At the DFT-LDA level, Ga3AlO6 (space group Cm) (-1% uniaxial strain along [010]) shows an electron band mass of 0.28 m0.
According to DFT (r2SCAN), InAlO3 (space group P6_3/mmc) (-0.75% biaxial strain in the (0001) plane) has an out-of-plane strain normal to (0001) of 0.644 %.
At the DFT (PBEsol) level, LiRhCuBi (space group F-43m) shows an atomic volume of 15.8 Å3/atom.
According to optB88-vdW, In2PSb (space group P3m1) has a C44 of 17.11 GPa.